Computed values

r²SCAN+rVV10 run on Ca2Au3In5 (Cmc21) finished: volume = 22.8 Å³ per atom
r²SCAN+rVV10 run on tetragonal Ba5Bi5In4 (P4nc, tetragonal) finished: volume = 36.4 Å³ per atom
PBEsol+U+V (U and V by linear response) run on FeTi2O5 (Cmcm), element: Fe finished: largest moment of an atom by PBEsol+U+V = 3.38 μB
HSE06 run on luzonite-type Ga0.75Al0.25As finished: calculated band gap = 1.61 eV [expt.: Ga0.75Al0.25As (alloy, F-43m): band gap 1.81 eV (film, 300 K, direct, reflectivity)]